First-principles data

AuCuBa₂As₂ in C2/m was studied in MACE-MPA-0 (machine-learned potential), where its average volume per atom equals 27 Å^3/atom.